{"compound": "Zr₂PdAuGa₂", "space_group": "P-6m2, No. 187", "system": "1:1 superlattice", "method": "LDA", "formation energy [eV atom⁻¹]": -0.7}
{"compound": "L12 Ag₃In", "method": "LDA", "remark": "doubtful: it includes the strain energy of another functional's geometry", "formation energy [eV atom⁻¹]": 0.0}
{"compound": "NbCuNi", "space_group": "Imma, No. 74", "system": "1:1 superlattice", "method": "SevenNet-l3i5 (machine-learned potential)", "formation energy [eV atom⁻¹]": -0.1}
{"compound": "ordered Ba₀.₂₅Sr₀.₅Ca₀.₂₅Ir", "space_group": "Pm, No. 6", "system": "1:1 superlattice", "method": "PET-OMAD-S (machine-learned potential)", "formation energy [eV atom⁻¹]": -0.2}